Formula, Symmetry, System, Method, Remark, Result
4H-SiC, P6_3mc, "O–S defect pair (O_C–S_C), 4H polytype, charge +1, spin 1/2, on the hexagonal site of C and the hexagonal site of C, about C1 symmetry, nucleus: Si with 3 C at 1.83 to 1.85 Å and 1 S at 2.17 Å, 4.55 Å from the atom with the most spin", HSE06, probably depends on the cell's size; sensitive to the k-mesh, atomic spin population (Voronoi partitioning) 0.011 electrons; Ns↑ − Ns↓ in the atom's PAW sphere 0.005 electrons; local p-channel spin population (PAW-sphere projection) 0.003 electrons
baddeleyite-type HfO2, -, "Lu–W defect pair (Lu_Hf–W_Hf), charge 0, spin 1/2, about C1 symmetry, nucleus: Hf with 7 O at 2.04 to 2.32 Å, 3.41 Å from the atom with the most spin", DD-PBE0 on HSE06 geometries, -, atomic spin population (Voronoi partitioning) 0.008 electrons